DFT results

DFT-r2SCAN predicts that a (010) film of Ru2Si (about 8 Å thick, with Pd for the outermost Ru) has a mean density of states in a window of roughly ±0.2 eV centred on EF of 0.529 states/eV per atom.
r2SCAN+rVV10 gives Co2HfP2 [P-3m1, No. 164] a mean density of states in a window of roughly ±0.2 eV centred on EF of 0.734 states/eV per atom.
DFT-PBEsol predicts that a (100) surface slab of Ge3Rh5 (approx. thickness 14 Å, Pd instead of the outermost Rh) has a mean density of states in a window of roughly ±0.2 eV centred on EF of 0.584 states/eV per atom.
DFT-HSE06 gives B6Sc2Ti [P6/mmm, No. 191] a mean density of states in a window of roughly ±0.2 eV centred on EF of 0.214 states/eV per atom.
r2SCAN+SOC gives AlAs2Hf6 [P-62m, No. 189] a mean density of states in a window of roughly ±0.2 eV centred on EF of 0.264 states/eV per atom.
DFT-HSE06 gives the Nb2Sn3 (110) surface [Cmce, No. 64] (11.2 Å thick layer) a mean density of states in a window of roughly ±0.2 eV centred on EF of 0.390 states/eV per atom.
DFT-r2SCAN gives the (11-20) surface of La2PdAgGe2 [P-6m2] (8.8 Å film) a mean density of states in a window of roughly ±0.2 eV centred on EF of 0.784 states/eV per atom.
vdW-DF2 predicts that the BiCoCuIn (010) surface [Pmc21, No. 26] (11.0 Å thick layer) has a mean density of states in a window of roughly ±0.2 eV centred on EF of 0.760 states/eV per atom.
DFT-r2SCAN predicts that the (10-10) surface of Sr2Ni3 [P-3m1] (10.5 Å film) (remark: doubtful: the cells may be in different spin or electronic states, so their differences needn't come from the stated change) has a mean density of states in a window of roughly ±0.2 eV centred on EF of 1.134 states/eV per atom.
DFT (LDA) predicts that the NSnTi2 (11-20) surface [P63/mmc, No. 194] (4.7 Å thick layer) has a mean density of states in a window of roughly ±0.2 eV centred on EF of 0.800 states/eV per atom.
DFT (LDA) predicts that the CoNi2Pt3 (100) surface [C2/m, No. 12] (12.9 Å thick layer) has a mean density of states in a window of roughly ±0.2 eV centred on EF of 1.490 states/eV per atom, a spin polarization near EF of -61.44 % and a largest single-site spin moment (m_max) of 1.863 Bohr magnetons.
DFT-PBEsol predicts that a (101) surface slab of MoW2 (t_film ≈ 12 Å, surface ∥ parent {310}_cubic) has a mean density of states in a window of roughly ±0.2 eV centred on EF of 0.767 states/eV per atom.
rVV10 predicts that a freestanding sheet of ordered PtSe1.4Te0.6 [Cm, No. 8] (2L) has a mean density of states in a window of roughly ±0.2 eV centred on EF of 0.236 states/eV per atom.
DFT (LDA) predicts that the CdHg2Te3 (110) surface [F222, No. 22] (9.0 Å thick layer) has a mean density of states in a window of roughly ±0.2 eV centred on EF of 0.210 states/eV per atom.
DFT (LDA) gives the FeO6Sb2 (100) surface [P42/mnm, No. 136] (7.0 Å thick layer) a mean density of states in a window of roughly ±0.2 eV centred on EF of 0.243 states/eV per atom and a largest single-site spin moment (m_max) of 3.686 Bohr magnetons.
DFT-HSE06 predicts that the (100) surface of TaW5 [C2/m] (9.5 Å film) has a mean density of states in a window of roughly ±0.2 eV centred on EF of 0.576 states/eV per atom.
DFT-PBEsol predicts that a (100) surface slab of IrLaSn3 (thickness ≈ 10 Å, indices referred to the ordered cell, Cd substituted for the outermost Sn) has a mean density of states in a window of roughly ±0.2 eV centred on EF of 0.488 states/eV per atom.
DFT-r2SCAN predicts that the (110) surface of ScTa4Fe5 [P4/mmm] (4.3 Å film) has a mean density of states in a window of roughly ±0.2 eV centred on EF of 0.865 states/eV per atom, a spin polarization near EF of -25.66 % and a largest single-site spin moment (m_max) of 2.358 Bohr magnetons.
DFT-r2SCAN gives the (10-10) surface of SrPdGa2 [R-3m] (9.9 Å film) a mean density of states in a window of roughly ±0.2 eV centred on EF of 0.516 states/eV per atom.
DFT-PBEsol predicts that the (100) surface of NbPd7 [I4/mmm] (7.8 Å film) has a mean density of states in a window of roughly ±0.2 eV centred on EF of 0.666 states/eV per atom.
DFT-PBEsol predicts that CoNi2 [P-3m1, No. 164] has a mean density of states in a window of roughly ±0.2 eV centred on EF of 1.174 states/eV per atom, an average vF of 3.117 10⁵ m/s, a spin polarization near EF of -73.06 % and a largest single-site spin moment (m_max) of 1.713 Bohr magnetons.
HISS predicts that In3PAs2 [P-3m1] (remark: doubtful) has a mean density of states in a window of roughly ±0.2 eV centred on EF of 0.393 states/eV per atom.
DFT-r2SCAN predicts that the AgTi2 (101) surface [I4/mmm, No. 139] (14.1 Å thick layer) has a mean density of states in a window of roughly ±0.2 eV centred on EF of 0.854 states/eV per atom.
rMS-RPBEl predicts that a (010) surface slab of Ba3Bi4In2 (thickness ≈ 7 Å, indices referred to the ordered cell, Tl substituted for the outermost In) has a mean density of states in a window of roughly ±0.2 eV centred on EF of 0.303 states/eV per atom.
vdW-DF3-opt2 gives the (10-10) surface of Sc3RhAl3Si2 [P-62m] (17.1 Å film) a mean density of states in a window of roughly ±0.2 eV centred on EF of 0.388 states/eV per atom.
r2SCAN+D3(BJ)-ATM predicts that the AsScTeY (11-20) surface [R3m, No. 160] (4.0 Å thick layer) has a mean density of states in a window of roughly ±0.2 eV centred on EF of 0.693 states/eV per atom.
PBEsol+SOC predicts that CoSnU [P-62m, No. 189] has a mean density of states in a window of roughly ±0.2 eV centred on EF of 1.708 states/eV per atom, a largest single-site spin moment (m_max) of 1.652 Bohr magnetons and a largest orbital moment magnitude on any atom of 1.944 Bohr magnetons.
DFT-r2SCAN predicts that CaF6Sb [R-3, No. 148] (remark: doubtful: the cells may differ in a second way, such as a distortion that only some of them made, so their differences needn't come from the stated change) has a mean density of states in a window of roughly ±0.2 eV centred on EF of 0.574 states/eV per atom.
DFT-r2SCAN predicts that the Co3NiPt4 (100) surface [I4/mmm, No. 139] (7.5 Å thick layer) has a mean density of states in a window of roughly ±0.2 eV centred on EF of 0.903 states/eV per atom, a spin polarization near EF of -51.45 % and a largest single-site spin moment (m_max) of 2.255 Bohr magnetons.
DFT-PBEsol predicts that the PdPtSb2 (10-10) surface [P-3m1, No. 164] (3.6 Å thick layer) has a mean density of states in a window of roughly ±0.2 eV centred on EF of 0.893 states/eV per atom.
DFT-r2SCAN predicts that FeIr2Rh [Pmm2, No. 25] (remark: not the ground state) has a mean density of states in a window of roughly ±0.2 eV centred on EF of 0.955 states/eV per atom, an average vF of 3.554 10⁵ m/s, a spin polarization near EF of -2.95 % and a largest single-site spin moment (m_max) of 3.088 Bohr magnetons.
DFT (LDA) predicts that the AsMn2 (110) surface [F-43m, No. 216] (7.7 Å thick layer) (remark: doubtful) has a mean density of states in a window of roughly ±0.2 eV centred on EF of 0.830 states/eV per atom, a spin polarization near EF of 38.73 % and a largest single-site spin moment (m_max) of 2.498 Bohr magnetons.